{"formula": "NbFeCo3Cu3", "sg": "P-4m2", "xc": "PBEsol", "formation energy [eV atom⁻¹]": 0.05}
{"formula": "Ag5VF8", "sg": "C2", "xc": "PBE+U", "formation energy [eV atom⁻¹]": -1.77}
{"formula": "LiPt", "sg": "P2₁3", "xc": "LAK", "remark": "doubtful: it includes the strain energy of another functional's geometry", "formation energy [eV atom⁻¹]": -0.43}
{"formula": "ordered In₀.₇₅Ga₀.₂₅P₀.₂₅As₀.₇₅", "sg": "Pmm2", "xc": "LDA", "formation energy [eV atom⁻¹]": -0.23}